r2SCAN+rVV10 predicts that HfPtS3Te in P3m1 has a cell volume per atom of 22.9 Å³/atom.